| crystal | space group | case | functional | calculated smallest direct gap [eV] |
|---|---|---|---|---|
| Mg2PBr | P-6m2 | +1.5% shear strain between [1-100] and [11-20] | HSE06@PBE | 1.622 |